AlAg5La6, slab model of the (010) surface, about 8 Å thick ({110} on the underlying cubic axes) by PBEsol => a-axis lattice constant 5.269 Å, b lattice parameter 7.578 Å, average nearest-neighbor distance ⟨dNN⟩ 3.144 Å, vertical height h between the lowest and highest atoms 5.245 Å
Hf4GeSi in I422, neutral germanium monovacancy, 24-atom cell by vdW-DF-cx => near-Fermi-level density of states (DOS, window half-width ≈ 0.4 eV) 0.559 states/eV per atom
alpha-VSr2O4 in I4/mmm, tantalum incorporated on the vanadium sublattice, 1 in 5 by HSE06 => net spin magnetic moment per cell 5 μ_B, maximum atom-resolved spin moment 1.026 μ_B
lithium niobate-type ZnGeO3, manganese incorporated on the zinc sublattice, 1 in 8 by PBEsol => ΔE_sub 0.5 eV